HSE06's gap, shifted by Allen-Heine-Cardona theory (PBEsol) and a learned potential's expansion (of a structure that only it relaxed) gives Rh2ScYTe2 (I-42d, #122) a calculated band gap at 300 K of 0.92 eV.